Task: estimate the MS0 result for orthorhombic BiY$_6$Sb$_2$O$_6$ [No. 69] (remark: doubtful: it includes the strain energy of another functional's geometry).
Answer: energy of mixing from Y2BiO2 and Y2SbO2 in the I4/mmm structure 0.583 meV/atom